Calculations on the loss of one N atom from adsorbed NCCN to the Ru(10-15) surface, leaving CCN* and N* with r²SCAN+rVV10//rev-vdW-DF2 (remark: not checked against measurements) yield a ΔE_rxn (species adsorbed separately) of -1.34 eV.